Within r2SCAN+rVV10, HfNCl (R-3m) is found to have a formation energy from the elements of -2.21 eV/atom.
monoclinic CuCl₂ (C2/c, no. 15) was studied in r2SCAN+rVV10, where its ρ_calc equals 3.62 g/cm^3, its E_hull (compound itself excluded from the hull) equals 21 meV atom⁻¹ and its E_coh per atom equals 3.03 eV/atom. When CuCl2 (C2/m) is measured, the density is 3.386 g/cm³ and the cohesive energy is 192.4 kcal/mol (298 K).
Within r2SCAN+U linear response, orthorhombic Fe₃O₄ (Imma, no. 74) (transition: Curie) is found to have a MFA Curie temperature from linear-response J_ij of 857 K, a Weiss temperature from linear-response exchange parameters of -704 K, a magnon bandwidth from linear-response theory of 125 meV and a magnon stiffness (linear response) of 586 meV Å².
monoclinic TcI₂Cl₂ (P2/c, no. 13) was studied in r2SCAN, where its calculated electronic band gap equals 1.36 eV.
triclinic PdRuF₇ (P1̄, no. 2) was studied in r2SCAN+rVV10, where its ρ_calc equals 4.91 g/cm^3, its E_hull (compound itself excluded from the hull) equals 35 meV atom⁻¹ and its E_coh per atom equals 3.67 eV/atom.
RbSCN (Pbcm) was studied in r2SCAN, where its net spin moment equals 0.00 Bohr magnetons per atom.
Within PBE, hexagonal TmIr₃B₂ (P6/mmm, no. 191) (remark: 4f moments left out) is found to have a net spin moment of 0.00 Bohr magnetons per atom.
Within r2SCAN with spin-orbit coupling, CaPtBi (F-43m) is found to have a Fermi-surface-averaged spin splitting in r²SCAN of 116 meV.
Within r2SCAN+rVV10, Gd2CuGe6 (C2/m) is found to have a calculated electronic band gap of 0.00 eV.
Within r2SCAN, monoclinic Li₈Bi₂PdO₁₀ (C2/m, no. 12) is found to have a formation energy from the elements of -1.65 eV/atom.
monoclinic K₂CuAuCl₆ (C2/m, no. 12) was studied in r2SCAN+rVV10, where its net spin moment equals 0.00 Bohr magnetons per atom.
Within a test of r2SCAN+U's magnetic order (no splitting calculated), orthorhombic TiOF (Pna2₁, no. 33) is found to have an average altermagnetic splitting ⟨ΔE⟩ from HSE06 of 0.000 eV.
Within r2SCAN+rVV10, trigonal Hg₃AsSeI (P3, no. 143) is found to have a ρ_calc of 7.98 g/cm^3 and an E_coh per atom of 1.75 eV/atom.
Within HSE06, trigonal Cs₂SnSb₂S₆ (P3̄, no. 147) is found to have a calculated smallest direct band-gap energy E_g,dir of 2.13 eV.
monoclinic Y₂Pd₃Te₃ (Cc, no. 9) was studied in r2SCAN+rVV10, where its ρ_calc equals 7.19 g/cm^3, its E_hull (compound itself excluded from the hull) equals 30 meV atom⁻¹ and its E_coh per atom equals 4.77 eV/atom.
Within r2SCAN+U, triclinic MnCrTi₂O₆ (P1, no. 1) is found to have a mean atomic volume of 10.8 Å3/atom.